crystal, symmetry, functional, result
K2TcI2Cl4, C2/m, r2SCAN+rVV10, unsigned quadrupole coupling constant (QCC) of Tc 11.7 MHz; highest ν_NQR(Tc) 1.94 MHz; electric field gradient (EFG) V_zz at iodine nuclei 47.9 ×10²¹ V/m²; EFG asymmetry parameter η at the I site 0.01; unsigned quadrupole coupling constant (QCC) of I 796 MHz; highest ν_NQR(I) 239 MHz
perovskite YbCrO3, -, r2SCAN+U, total magnetic moment per atom 0.0 μ_B/atom
monoclinic Ba2Cd2As3, C2/m, r2SCAN+rVV10, modulus of rigidity 30.1 GPa; E 74.8 GPa; negative ratio of transverse to axial strain 0.24; calculated density 6.00 g/cc; hydrostatic bulk modulus 48.0 GPa; A^U 0.20
Pd8GeTe2, C2/m, r2SCAN meta-GGA, 5s orbital population per Te atom (occupied states) 1.7; Te 5s-band center vs. E_F (occupied states) -12.83 eV; 5p orbital population per Te atom (occupied states) 4.0; Te 5p-band center vs. E_F (occupied states) -5.15 eV
rhombohedral HfTiC2, R-3m, r2SCAN meta-GGA, imaginary part of the interband dielectric function at 3 eV 13; imaginary part of the interband dielectric function at 5 eV 9.9
monoclinic Y4CoPd, C2/c, r2SCAN meta-GGA, N(E_F) 0.67 per eV per atom
monoclinic Na2LiGaF6, P2_1/c, r2SCAN meta-GGA, average Na Bader charge 0.91 e; average Li Bader charge 0.92 e; average Ga Bader charge 2.18 e; average F Bader charge -0.82 e
TaFe9Al2, P4/mmm, r2SCAN meta-GGA, shortest Fe–Al distance 2.54 Å; Fe–Fe nearest-neighbor distance 2.54 Å; shortest Ta–Fe distance 2.54 Å